the Bethe-Salpeter equation (on r2SCAN's bands) run on SrHgCl4 (space group I41/a) finished: binding energy of the lowest singlet exciton by the Bethe-Salpeter equation = 0.829 eV, height of the first bright exciton above the lowest singlet = 0.000 meV, total oscillator strength of the first bright exciton = 1.11 per nm³, best-polarised oscillator strength of the first bright exciton = 3.3 per nm³, height of the lowest singlet exciton above the lowest triplet = 701.4 meV
the Bethe-Salpeter equation (on r2SCAN's bands) run on Rb3Na5Ti4O12 (space group Cm), gap: G0W0 finished: binding energy of the lowest singlet exciton by the Bethe-Salpeter equation = 1.791 eV, height of the first bright exciton above the lowest singlet = 0.000 meV, separation of the lowest singlet from the first that isn't dark = 0.000 meV, total oscillator strength of the first bright exciton = 0.15 per nm³, best-polarised oscillator strength of the first bright exciton = 0.4 per nm³, height of the lowest singlet exciton above the lowest triplet = 58.8 meV
the Bethe-Salpeter equation (on r2SCAN's bands) run on SnRbBr3 (space group No. 148) finished: binding energy of the lowest singlet exciton by the Bethe-Salpeter equation = 1.062 eV, height of the first bright exciton above the lowest singlet = 448 meV, total oscillator strength of the first bright exciton = 3.30 per nm³, height of the lowest singlet exciton above the lowest triplet = 495.1 meV
the Bethe-Salpeter equation (on r2SCAN's bands) run on GaAsO4 (space group No. 218), gap: G0W0 finished: binding energy of the lowest singlet exciton by the Bethe-Salpeter equation = 1.522 eV, height of the first bright exciton above the lowest singlet = 652 meV, separation of the lowest singlet from the first that isn't dark = 4 meV, total oscillator strength of the first bright exciton = 2.88 per nm³, best-polarised oscillator strength of the first bright exciton = 2.9 per nm³, height of the lowest singlet exciton above the lowest triplet = 423.3 meV
the Bethe-Salpeter equation (on r2SCAN's bands) run on ZnCs3H5 (space group No. 140) finished: binding energy of the lowest singlet exciton by the Bethe-Salpeter equation = 0.421 eV
the Bethe-Salpeter equation (on r2SCAN's bands) run on monoclinic NbInO4 finished: binding energy of the lowest singlet exciton by the Bethe-Salpeter equation = 0.745 eV, height of the first bright exciton above the lowest singlet = 104 meV, total oscillator strength of the first bright exciton = 0.77 per nm³, best-polarised oscillator strength of the first bright exciton = 2.3 per nm³, height of the lowest singlet exciton above the lowest triplet = 96.9 meV
the Bethe-Salpeter equation (on r2SCAN's bands) run on SrHF3 (space group No. 129), gap: G0W0 finished: binding energy of the lowest singlet exciton by the Bethe-Salpeter equation = 1.602 eV, separation of the lowest singlet from the first that isn't dark = 0.000 meV, height of the lowest singlet exciton above the lowest triplet = 166.2 meV
the Bethe-Salpeter equation (on r2SCAN's bands) run on KSbCl6 (space group No. 15), gap: G0W0 finished: binding energy of the lowest singlet exciton by the Bethe-Salpeter equation = 1.632 eV, separation of the lowest singlet from the first that isn't dark = 425 meV, height of the lowest singlet exciton above the lowest triplet = 254.6 meV